Simulation summary

| compound | space group | theory | bulk modulus [GPa] |
|---|---|---|---|
| YGaO2S | P4mm | PBEsol | 114 |
| ZnBe₂As₂ | P3m1 | PET-OMat-S (machine-learned potential) | 57 |
| Sn₂GePb₂ | R3̄m | PET-MAD-S 1.6 (machine-learned potential) | 41 |
| ZrCdRb₂O₄ | I4̄ | PBEsol | 40 |